{"compound": "adsorbate-free wurtzite-type ZnO(10-10)", "system": "surface Zn atom (bonded to 3 O, and to 2 O of the adsorbate; level with the adsorbate-free surface's top heavy atom) beside reacted acetylacetone (enol) (split into C5H7O2 (on Zn) and H (on O)), surface coverage 0.75 nm⁻²", "method": "r²SCAN+rVV10", "remark": "other products may be lower", "smallest bonded Zn–O distance [Å]": 1.97, "longest Zn–O bond [Å]": 2.08, "d(Zn–O_ads) [Å]": 2.08}
{"compound": "clean monoclinic ZrO2(-111) surface", "system": "Zn atom (bonded to 3 O of the surface) of the adsorbed product of the step ZnEt* → Zn* + Et* (earlier: ZnEt2 dissociates at its bond to Et), surface coverage 0.75 nm⁻²", "method": "r²SCAN+rVV10", "remark": "the product may have lower forms", "minimum Zn–O bond distance to the substrate [Å]": 1.83, "longest Zn–O bond length to the surface [Å]": 2.12, "height z (z = 0 at the top heavy atom of the adsorbate-free surface) [Å]": 0.6}